ordered Cd₀.₅Hg₀.₅Te (space group #156), (112̄0) surface, 11.5 Å thin film by HSE -> calculated lowest direct band-gap energy E_dir 1.596 eV
BaNi₂Ge (space group #166), Co_{Ni}, 1 of 16 replaced by r²SCAN -> density of electronic states g(E) within roughly 0.4 eV on either side of the Fermi level 0.665 states/eV per atom